{"compound": "an α-In2Se3-type monolayer of In2Se2Te (Se-In-Te-In-Se from the bottom)", "system": "uniform polarization reversal at fixed lattice, starting with the fourfold metal below and sixfold above, s is the path length over all atoms", "method": "r2SCAN+rVV10", "remark": "not checked against measurements", "energy with respect to the initial configuration at s = 2.07 Å [meV per 5-atom cell]": -27.8, "energy with respect to the initial configuration at s = 2.39 Å [meV per 5-atom cell]": -46.2, "energy with respect to the initial configuration at s = 2.63 Å [meV per 5-atom cell]": -52.3}